bare C54-TiSi2(001) slab, reaction HfI4 → HfI3* + I*, cell footprint 1.57 nm² by optB88-vdW//r2SCAN+rVV10 (remark: not checked against measurements; other bonds change too; the slab has a lower form) -> ΔE, separated reactants → adsorbed products -4.32 eV
bond cleavage in COOH* yielding CO* and OH* on a hexagonal MoSi2(10-11) surface terminated by Si atoms by optB88-vdW//rev-vdW-DF2 (remark: not checked against measurements; the surface itself rearranges) -> ΔE of reaction with adsorbates at infinite separation -1.03 eV
bare molybdenum(110), reaction [C2H5O]* + Mo(PhEt)2 → [C2H5O]Mo(PhEt)* + PhEt (Mo(PhEt)2 = bis(ethylbenzene)molybdenum) at a full inhibitor layer of ethanol (bound by EtOH → C2H5O* + ½ H2; 5.9 per nm²), less one molecule per cell,, cell footprint 1.54 nm² by r2SCAN+rVV10 (remark: not checked against measurements; a structure isn't fully relaxed; the reference layer relaxed to a lower form; the separated products may be too high) -> overall energy change of reaction from isolated reactants to isolated products 0.01 eV
reaction Rh(acac)(cod)* + O* → Rh(cod)* + CH3C(O)2CHC(CH3)O* on Rh(111), acac: acetylacetonate, cod: 1,5-cyclooctadiene by optB88-vdW//rev-vdW-DF2 (remark: this method puts whole depositions too far uphill) -> ΔE of reaction with adsorbates at infinite separation 0.91 eV
bare W(110), reaction Hf(OiPr)4 → C12H27HfO4* + H* (by C-H scission; Hf(OiPr)4 = tetraisopropoxohafnium) at a full inhibitor layer of aniline (bound by aniline → C6H6N* + ½ H2; 2.0 per nm²), 1.48 nm² cell by optB88-vdW//r2SCAN+rVV10 (remark: not checked against measurements; no path to this product was searched) -> ΔE, separated reactants → adsorbed products -1.90 eV
amorphous SiO2 functionalized with Si-CH3 at 4.1 groups per nm², etch step (*O)2Si(CH3)2 + HCl(g) → (*O)2SiCl(CH3) + CH4(g) (HCl replacing CH3), reacting Si: initial d(Si-O) = 1.64, 1.65 Å, d(Si-C) = 1.84, 1.85 Å, 1.84 Å bond broken, 1.45 nm² supercell by rev-vdW-DF2//r2SCAN+rVV10 (remark: not checked against measurements; may include the release of crowding strain; one patch of a glass that a learned potential made; one site of one small amorphous model) -> relative energy of the separated products (separated reactants = 0) -1.28 eV, final-state energy relative to the separated reactants (products still adsorbed) -1.50 eV, desorption energy E_des of the volatile product 0.22 eV
hydrogenated amorphous silicon carbonitride (SiCN:H) with 21% H (modelled as Si46N32C26H28), reaction Si-C + HF → Si-F + H-C of one molecule with one Si-C bond, lowest found in a search over such bonds by r2SCAN on r2SCAN+rVV10 geometries (remark: the same calculation in r2SCAN+rVV10 missed its lab check on reaction energies; the glass is a bond-switching model; this glass's gap and easiest reactions may be those of defects) -> Δ_rE relative to the infinitely separated molecule and glass, negative if exoergic -2.21 eV
clean (110) surface of GaAs, reaction Be (adatom) + Ga (top layer) → Be (top layer) + Ga (adatom) (an adatom's exchange into the top layer), cell cross-section 1.35 nm² parallel to the surface by HSE06-D3(BJ)//r2SCAN+rVV10 (remark: not checked against measurements) -> net energy change on reaction, ΔE -0.85 eV
reaction CH2C(C)C(C)CH2O* + O* → CH2C(C)C(C)CHO* + OH* on the Ru(0001) surface by r2SCAN+rVV10//rev-vdW-DF2 (remark: not checked against measurements) -> ΔE of reaction with adsorbates at infinite separation 0.44 eV
a-SiN:H with 20 at.% H (Si44N62H26 model), reaction Si-H + NH3 → Si-NH2 + H2 of one molecule with one Si-H bond, one representative site, reacting bond 1.48 Å, attacked Si coordinated by H (1.48 Å) and 3 N (1.73, 1.74, 1.81 Å), leaving H by 1 Si by rev-vdW-DF2 on r2SCAN+rVV10 geometries (remark: the same calculation in r2SCAN+rVV10 missed its lab check on reaction energies; the glass is a bond-switching model; includes a lasting rearrangement of the glass) -> energy change on reaction (starting from the free gas and the empty glass, by-product lost to the gas phase, negative if energetically favoured) -0.33 eV
Si0.5Ge0.5(100)-(2×1), with one H on each dimer atom, etch step H(g) → H (on its neighbour Ge), with the surface's Ge-Ge parted (the first reaction of H• near the Si-Ge back bond of (*Ge)(*Si)SiH2; once the site has reacted with 1 H2), at a site where one Ge atom starts bonded to Si at 2.39, Ge at 2.43, Ge at 2.44, Ge at 2.45 Å, 1.22 nm² cell by r2SCAN+rVV10 (remark: not checked against measurements; one random arrangement of the alloy) -> energy of the product relative to the separated reactants -0.89 eV
pristine (100) surface of TiN, reaction RuO4 → RuO3* + O* at a full inhibitor layer of isopropanol (bound by iPrOH → C3H7O* + ½ H2; 5.0 per nm²), less one molecule per cell,, cell footprint 1.78 nm² by optB88-vdW//r2SCAN+rVV10 (remark: not checked against measurements; its electronic state is in doubt; other bonds change too) -> ΔE, separated reactants → adsorbed products -7.35 eV
decomposition of surface-bound CF2O to surface-bound CF2 and oxygen adatom on Co(0001) by r2SCAN+rVV10//rev-vdW-DF2 (remark: not checked against measurements) -> ΔE of reaction with adsorbates at infinite separation -0.23 eV
hydroxylated (0001) surface of wurtzite-type ZnO, bearing 5.6 bridging OH groups per square nanometre, reaction O-H* + WF6 → O-WF5* + HF (first ligand exchange), cell cross-section 1.08 nm² parallel to the surface by RPBE//r2SCAN+rVV10 (remark: not checked against measurements; the polar slab has an unscreened field) -> reaction energy after desorption of the gaseous product, relative to the separated reactants -0.56 eV, E_rxn at the most stable site found (separated products vs. separated reactants) -0.88 eV, reaction energy excluding product desorption (separated reactants to adsorbed products) -0.81 eV, desorption energy of the gas-phase product 0.25 eV
reaction cyclo[CH2CH2CHCHCH]* → CpH* + H* on Ni/Si-terminated NiSi(010) (axes b < a < c) by RPBE//rev-vdW-DF2 (remark: not checked against measurements) -> ΔE of reaction with adsorbates at infinite separation -0.16 eV
decomposition CH3CH* → CH3C* + H* over Si-terminated IrSi(011), indexed with b < a < c by rev-vdW-DF2 (remark: not checked against measurements) -> ΔE of reaction with adsorbates at infinite separation 0.55 eV